First-principles data

* ZrO₂(1̄11) (monoclinic, clean surface), etch step SF4(g) → F (on 1 Zr) + SF3 (on 1 O and 2 Zr) (SF4 breaking its S-F bond), periodic slab with a lateral area of 1.33 nm²: HSE06-D3(BJ)//r²SCAN+rVV10 computed band gap of the thin slab before the reaction step, including surface states 5.25 eV, highest occupied orbital energy of the initial slab on the absolute vacuum scale -7.57 eV, LUMO level of the slab before the etch step (E_vac = 0) -2.32 eV, computed electronic band gap of the product-adsorbed thin slab, with surface states included 5.22 eV
* excess Re atom in non-crystalline TaC, relaxation started from the biggest holes in the network, averaged over sites: r2SCAN (remark: a learned potential made the glass) Bader charge of Re at the saddle point of the lowest-barrier hop 0.19 e, V_Bader(Re) at the lowest-barrier saddle point 16.9 Å^3, μ(Re) at the saddle point, lowest-barrier hop 0 Bohr magnetons, closest-atom distance from Re at the transition state of the lowest-barrier diffusion hop 2.08 Å
* amorphous HfO₂ with 6.7 F atoms/nm², Cl atom (bonded to Si, and to Hf of the surface) of intact adsorbed SiMe3Cl, adsorbed at an areal density of 0.84/nm²: r²SCAN ΔSCF on r²SCAN+rVV10 geometries (remark: not checked against measurements; one small patch, and a learned potential made the glass; the surface is metastable, as it has a lower form) Cl 2p3/2 binding energy shift relative to Cl bonded to Si in gas-phase trimethylchlorosilane 0.46 eV, initial-state part of the Cl 2p3/2 shift (relative to Cl bonded to Si in gaseous SiMe3Cl) 1.77 eV, final-state (screening) part of the Cl 2p3/2 shift (relative to Cl bonded to Si in gaseous SiMe3Cl) -1.31 eV
* first-order saddle point for F diffusion into the Si-terminated tetragonal MoSi₂(112) surface, adsorbed fluorine at 9.7 atoms per nm² (8 per cell), only the most loosely bound atom going subsurface, between its most favorable sites on the surface and at most 2.15 Å below it: rev-vdW-DF2 (remark: a whole plane shifted sideways, so it may depend on the slab's size; rough, as the saddle is mainly a motion of other atoms) frequency ν of the softer of the two F vibrations perpendicular to the diffusion path, host held fixed 219 1/cm, ν⊥(F) (higher of two modes perpendicular to the path, fixed host) 492 1/cm
* gaseous ZnMe(NiPr2), name: (diisopropylamido)(methyl)zinc: binary-encounter-Bethe (BEB) theory on G0W0 levels//ωB97X-D3(BJ) (remark: this method missed its lab check) peak value of the total electron ionisation cross-section Q_ion 26.1 Å²
* diamond cubic Si (Fd-3m), In on Si's site, charge -1: PBEsol (partly with r²SCAN force constants) + T-matrix (remark: not checked against measurements) lowest resonant phonon-scattering frequency, sharp or broad, from the scattering phase shifts 2.2 THz
* AlN(0001) with 75% F coverage relative to the top-layer Al sites, surface F atom (bonded to Al, and to Ti of the adsorbate; 0.2 Å below the adsorbate-free surface's top heavy atom; one of 2 alike) beside intact adsorbed TiCl4, adsorbed at an areal density of 1.00/nm²: r²SCAN on r²SCAN+rVV10 geometries (remark: the slab has an unscreened polarization field; a bond of the surface opens) atoms-in-molecules (AIM) charge on F in the ground state -0.82 e, Bader atomic charge q(F) in the core-hole final state, hole charge counted -0.05 e
* a shorted capacitor of monoclinic (P21/c) HfO2 (001) between Ta-ended TaN(111) electrodes, 8 cation planes thick, clamped to the polar phase's lattice, twofold axis a along the polar phase's long axis, rock-salt TaN strained to fit the film, abrupt single-domain model: PBEsol with a finer k-mesh on r²SCAN+rVV10 geometries (remark: the same calculation in HSE06 missed its lab check) electron barrier height averaged over both interfaces 0.51 eV, average p-type Schottky barrier height of the two interfaces 3.54 eV